| Formula | Symmetry | System | Theory | Remark | Result |
|---|---|---|---|---|---|
| Ag2InAl3 | Fmm2 | - | MACE-MPA-0 (machine-learned potential) | - | lowest q = 0 optical phonon frequency ν_opt (minus sign if imaginary) 49.77 cm-1 |
| Mn-Fe-Pd-Ni compound Mn2Fe2PdNi3 | Pmmm, no. 47 | [010] axis strained by +1.5%, remaining dimensions unchanged | DFT (PBE) | - | near-Fermi-level density of states (DOS, window half-width ≈ 0.2 eV) 1.057 states/eV per atom; spin polarization around the Fermi energy -55.81 %; maximum atom-resolved spin moment 3.425 μ_B; strain energy per atom 1.437 meV/atom; longitudinal stress in uniaxial tension (+) or compression (−) 2.744 GPa |
| yttrium scandium gallium nitride (YSc2Ga2N5) | Imm2, no. 44 | - | PBE0 | - | calculated band gap Eg 2.64 eV |
| SnGe2Se3 | Cm, no. 8 | under biaxial strain of +0.8% in the (001) plane | DFT (PBE) | - | cell length a 18.20 Å; cell parameter along the b axis 4.099 Å; unit-cell edge length c 4.203 Å; mass density 5.408 g/cm^3; mean nearest-neighbour (NN) spacing 2.691 Å; shortest bond length from Se to its first coordination sphere 2.615 Å |
| In4PAs3 | Cmm2, no. 35 | - | PET-OMAD-S+D3(BJ) (machine-learned potential) | without LO-TO splitting | top zone-centre optical mode 325 cm-1 |
| barium cobalt iron oxide (Ba4CoFe8O17) | C2, no. 5 | - | PBE+U | - | maximum atom-resolved spin moment 4.280 μ_B |
| W3MoSe8 | Pmm2 | +2% biaxial strain in the (010) plane | GFN1-xTB (tight binding) | - | V/N 19.7 Å^3/atom |
| CdHgS2 | P3m1 | +2.4% biaxial strain in the (10-10) plane, other dimensions held | DFT (PBEsol) | - | strain energy per atom 10.76 meV/atom; average in-plane stress (tensile positive) 2.896 GPa |
| zirconium selenide (ZrSe2) | Fm-3m, no. 225 | - | PET-OMat-S (machine-learned potential) | doubtful: it includes the strain energy of another functional's geometry | relative energy E_rel (reference: P21/c structure) 216.3 meV/atom |
| magnesium zinc oxide (MgZn3O4) | P-4m2, no. 115 | [110] axis strained by +4.5%, remaining dimensions unchanged | rigid-ion Morse (force field) | without LO-TO splitting | top zone-centre optical mode 627 cm-1 |
| strontium zirconium tin oxide (Sr2ZrSnO6) | P4mm, no. 99 | - | rigid-ion Morse (force field) | without LO-TO splitting | top zone-centre optical mode 918 cm-1 |
| Y2ScGaAlN5 | Cm, no. 8 | ε_[100] = -0.75%, uniaxial | PET-OMAD-S (machine-learned potential) | - | strain energy per atom 0.647 meV/atom; longitudinal stress in uniaxial tension (+) or compression (−) -2.248 GPa |